gas-phase reaction Cr(vtms)(CO)5 → Cr(CO)5 + SiMe3(vinyl), vtms: vinyltrimethylsilane; CCSD(T)//PBE0-D3(BJ) (remark: the program warned about an electronic state); reaction enthalpy for bond cleavage at 298 K: 132.0 kJ mol⁻¹
the gas-phase reaction ZrCl4(NH2Me) → ZrCl4 + MeNH2; CCSD(T)//PBE0-D3(BJ) (remark: not checked against measurements); reaction enthalpy for bond cleavage at 298 K: 107.5 kJ mol⁻¹